Simulation summary

formula	system	method	remark	O 1s binding energy shift without final-state effects, relative to the O average in the defect-free film [eV]	O 1s binding energy shift in the initial-state approximation, relative to the same atom without the defect [eV]
amorphous InGaZnO4 cooled from the melt at 270 K/ps	O atom (bonded to 1 In, 1 Ga and 1 Zn; 3.28 Å from the defect) at an O vacancy holding one H (charge +1; as H on metal; the missing O was bonded to 1 In, 1 Ga and 2 Zn; nearest metals Zn at 1.6 Å, In at 2.2 Å, Zn at 2.6 Å, Ga at 3.1 Å and In at 3.4 Å)	r²SCAN	not checked against measurements; a learned potential made the glass; includes a lasting rearrangement of the glass; without the cell's charged background, about 0.2 eV higher per unit of positive charge; with the core hole its sign may differ	0.50	0.14